Simulation summary

When the homogeneous gas-phase protolytic reaction between ZrCl4 and CH3OH producing Zr(CH3O)Cl3 and HCl is calculated with r2SCAN-D4//ωB97X-D3(BJ) (remark: the same calculation in ωB97M-V missed its lab check on transition metals' reaction enthalpies), the enthalpy of reaction at 298 K is -5.3 kJ/mol.
We ran r2SCAN molecular dynamics on the recoil ejection of SiF from the surface of β-Si3N4(0001) with 6.0 F and 6.0 NH per nm² (kick 25° from the outward normal at a random open azimuth to the group SiF as a whole, which has 3 Si-N bonds to the surface and whose Si lies 1.28 Å below the highest atom, 1.50 nm² cell at 0 K, one trajectory after a recoil of 21.89 eV) and found that its restoring force on the SiF group at t = 6.69 fs is 7.06 eV/Å, its restoring force on the SiF group at t = 12.6 fs is 8.05 eV/Å, its restoring force on the SiF group at t = 21.06 fs is 5.22 eV/Å, its restoring force on the SiF group at t = 30.51 fs is 4.26 eV/Å, its restoring force on the SiF group at t = 41.41 fs is 2.83 eV/Å and its restoring force on the SiF group at t = 54.11 fs is 2.55 eV/Å.